At the LDA level, ordered Mg0.5Zn0.5S in I-42d, no. 122 shows an E_f of -1.20 eV/atom. At the PET-MAD-S 1.6 (machine-learned potential) level, Ga4AlP3Sb2 in R3m (remark: without LO-TO splitting) shows a highest optical phonon frequency at Γ of 446 cm^-1. According to PBEsol, LaSH in P-6m2, no. 187 has a Debye characteristic temperature from elastic data of 402.8 K. According to HSE06, BaPt2Cu2 in I4/mmm (remark: without LO-TO splitting) has a highest optical phonon frequency at Γ of 164 cm^-1. According to PET-MAD-S 1.6+D3(BJ) (machine-learned potential), ordered InSb0.5P0.5 in P-4m2, no. 115 has a lowest optical phonon frequency at Γ (imaginary shown as negative) of 53.30 cm^-1, an average lattice thermal conductivity at 300 K of 14.10 W m⁻¹ K⁻¹, a κ_L perpendicular to c at 300 K of 15.19 W m⁻¹ K⁻¹, a c-axis κ_lat at 300 K of 11.92 W m⁻¹ K⁻¹ and a directionally averaged lattice thermal conductivity at 300 K without isotope scattering of 14.17 W m⁻¹ K⁻¹. According to PBEsol, Sn5HgSe6 in C2/m, no. 12 has a DOS near E_F (about ±0.4 eV) of 0.290 states/eV per atom, a G_VRH of 18.17 GPa, an E_VRH of 49.29 GPa, a Poisson's ratio (Voigt–Reuss–Hill average) of 0.356, a longitudinal sound velocity v_l (polycrystalline) of 3.452 km s⁻¹ and an isotropic aggregate V_S of 1.632 km s⁻¹. According to SevenNet-l3i5 (machine-learned potential), Sc5P4As in Immm has a bulk modulus B of 92 GPa. According to PET-OMat-S (machine-learned potential), SrCrF6 in P312, no. 149 has a G_VRH of 13.87 GPa, an E_VRH of 36.29 GPa, a single-crystal elastic constant C11 of 39.15 GPa, a single-crystal elastic constant C12 of 19.95 GPa, a single-crystal elastic constant C13 of 28.28 GPa and a single-crystal elastic constant C33 of 70.53 GPa.